Calculated properties

Formula, Symmetry, Case, Functional, Remark, Result
ordered PtSSe0.5Te0.5, "Pm, #6", -, r²SCAN+rVV10, -, DOS near EF (about ±0.4 eV) 0.219 states/eV per atom
ordered TiMoS0.5Se3.5, "P3m1, #156", -, DFT (PBEsol), -, DOS near EF (about ±0.4 eV) 0.289 states/eV per atom
Cu4Co4Pt2MnNi, "I4/mmm, #139", -, PBEsol+SOC, -, DOS near EF (about ±0.4 eV) 0.983 states/eV per atom; highest spin moment of any atom 3.544 Bohr magnetons; max. abs. orbital moment on a single atom 0.104 Bohr magnetons
VRuIr2O8, "Immm, #71", -, HSE06 hybrid DFT, -, DOS near EF (about ±0.4 eV) 0.143 states/eV per atom; spin polarisation of the electronic states near the Fermi level 87.95 %; highest spin moment of any atom 1.114 Bohr magnetons
SmNi2P2, "Fmmm, #69", -, PBEsol+SOC, -, DOS near EF (about ±0.4 eV) 1.631 states/eV per atom; highest spin moment of any atom 5.253 Bohr magnetons; max. abs. orbital moment on a single atom 1.687 Bohr magnetons
NbPd3, "Fmmm, #69", -, BEEF-vdW, -, DOS near EF (about ±0.4 eV) 0.558 states/eV per atom
PbSi5C4Ge2, "P3m1, #156", -, DFT-LDA, -, DOS near EF (about ±0.4 eV) 0.168 states/eV per atom
CaAg2Ge2, "Fmmm, #69", -, r²SCAN+rVV10, -, DOS near EF (about ±0.4 eV) 0.293 states/eV per atom
ZrNb2ReS8, "P3m1, #156", biaxially strained by -1.6% in the (0001) plane, DFT-LDA, -, DOS near EF (about ±0.4 eV) 0.622 states/eV per atom; highest spin moment of any atom 0.000 Bohr magnetons
CuGeAs2, "I-42d, #122", -, optPBE-vdW, -, DOS near EF (about ±0.4 eV) 0.457 states/eV per atom
BaPtSbGe2, Fmm2, -, r2SCAN meta-GGA, -, DOS near EF (about ±0.4 eV) 0.262 states/eV per atom; maximum phonon frequency at Γ (simulation cell) 223.8 1/cm
Sc6Co3InGa2, Cmmm, -, r2SCAN meta-GGA, -, DOS near EF (about ±0.4 eV) 0.429 states/eV per atom; spin polarisation of the electronic states near the Fermi level 15.38 %; highest spin moment of any atom 1.544 Bohr magnetons
ZrScV10, C2/m, -, r2SCAN meta-GGA, -, DOS near EF (about ±0.4 eV) 1.508 states/eV per atom
Ti6HfAl, "P-6m2, #187", -, r2SCAN meta-GGA, -, DOS near EF (about ±0.4 eV) 0.981 states/eV per atom; maximum phonon frequency at Γ (simulation cell) 283.9 1/cm; ΔH_mix relative to Ti3Al (P63/mmc) and Ti3Hf (P63/mmc) 72.23 meV per atom
Co2CuAl, "Fmmm, #69", -, WC, -, DOS near EF (about ±0.4 eV) 1.282 states/eV per atom; spin polarisation of the electronic states near the Fermi level -69.14 %; highest spin moment of any atom 1.081 Bohr magnetons
Fe9Zn2Cd, Cmmm, -, rev-vdW-DF2, doubtful, DOS near EF (about ±0.4 eV) 1.064 states/eV per atom; spin polarisation of the electronic states near the Fermi level -1.27 %; highest spin moment of any atom 1.751 Bohr magnetons
ordered Ba0.5Sr0.5Mg2Ag3, "P6/mmm, #191", biaxially strained by +3% in the (10-10) plane, HSE06 hybrid DFT, -, DOS near EF (about ±0.4 eV) 0.403 states/eV per atom
MoPdSe4, "P21/c, #14", -, HSE06 hybrid DFT, -, DOS near EF (about ±0.4 eV) 0.434 states/eV per atom
beta-brass (ZnCu), "Pm-3m, #221", -, SOGGA, -, DOS near EF (about ±0.4 eV) 0.238 states/eV per atom; maximum phonon frequency at Γ (simulation cell) 242.7 1/cm
La6Sb3Se2S, "C2/m, #12", -, r2SCAN meta-GGA, -, DOS near EF (about ±0.4 eV) 0.452 states/eV per atom
Nb4S3Se5, P3m1, +1.2% uniaxial strain along [1-100], HISS, -, DOS near EF (about ±0.4 eV) 0.606 states/eV per atom
ZrTiGe, "P4/nmm, #129", -, r2SCAN meta-GGA, -, DOS near EF (about ±0.4 eV) 0.771 states/eV per atom
ZrTi2N, "C2/m, #12", -, LAK, -, DOS near EF (about ±0.4 eV) 0.514 states/eV per atom
TaW4Mo, Pm, -, HSE12s+SOC, -, DOS near EF (about ±0.4 eV) 0.307 states/eV per atom
CoGe, Pnma, -, r2SCAN meta-GGA, -, DOS near EF (about ±0.4 eV) 0.742 states/eV per atom; maximum phonon frequency at Γ (simulation cell) 303.6 1/cm
ScHfAg, "P21/m, #11", -, AM05, -, DOS near EF (about ±0.4 eV) 0.894 states/eV per atom
ordered Sn2Se1.5S1.5, "P2/m, #10", -, r²SCAN+D3(BJ), -, DOS near EF (about ±0.4 eV) 0.359 states/eV per atom; maximum phonon frequency at Γ (simulation cell) 268.7 1/cm; ΔH_mix relative to Sn2Se3 (R-3m) and Sn2S3 (R-3m) 7.635 meV per atom
Sn2Ge3Se6, "C2, #5", -, AM05, -, DOS near EF (about ±0.4 eV) 0.345 states/eV per atom
VNi, "P2/m, #10", lattice fixed to that of VRh, vdW-DF3-opt1, -, DOS near EF (about ±0.4 eV) 1.360 states/eV per atom
Pt3Se4S4, "R3, #146", -, sX-LDA, -, DOS near EF (about ±0.4 eV) 0.403 states/eV per atom
Al4Nb7Mo, "I4/mmm, #139", -, HSE06 hybrid DFT, -, DOS near EF (about ±0.4 eV) 0.566 states/eV per atom
Al3Rh3NiPd2Zn3, Imm2, -, r2SCAN meta-GGA, -, DOS near EF (about ±0.4 eV) 0.375 states/eV per atom; maximum phonon frequency at Γ (simulation cell) 312.1 1/cm